Simulation summary

r2SCAN+rVV10 run on clean RuAl(110) surface, surface Ru atom (bonded to 6 Al and 4 Ru, and to N of the adsorbate; 0.2 Å above the adsorbate-free surface's top heavy atom) beside intact adsorbed N2O, adsorbed at a surface density of 1.00 × 10¹⁴ per cm² (remark: at best metastable, as a reacted form is lower) finished: shortest bond length Ru-Al = 2.61 Å, longest bond length Ru-Al = 2.77 Å, shortest bond length Ru-Ru = 2.92 Å, longest bond length Ru-Ru = 3.11 Å, bond length Ru-N (to the adsorbate) = 1.88 Å